Calculated properties

GaAs, shear strain of +4.5% between the [110] and [001] directions
functional: r2SCAN
computed min. direct gap: 0.732 eV
observed: unstrained GaAs (zincblende, F-43m): band gap = 1.43 eV